DFT results

r²SCAN+D3(BJ) gives Si3GeN4O2 (space group P1) (remark: doubtful: it includes the strain energy of another functional's geometry) an energy of mixing ΔE_mix (reference states: Si₂N₂O and Ge₂N₂O, both in space group Cmc21) of 1.790 meV per atom.